Computed values

[r²SCAN] AlCuAsI in Pmm2, no. 25: electron effective mass = 0.25 m_0